LAK on r²SCAN geometries gives an In atom (bonded to 6 O; 3.61 Å from the defect) at interstitial H (charge -1; as H on metal; nearest metals Zn at 1.8 Å, In at 2.0 Å, In at 3.3 Å, In at 3.3 Å and In at 3.4 Å) in amorphous In-Zn-O with In:Zn = 5:1 (remark: such values missed their lab check, which had only other elements; a learned potential made the glass; usually not the lowest form at this charge) a ¹¹⁵In quadrupolar coupling constant C_Q of -193 MHz.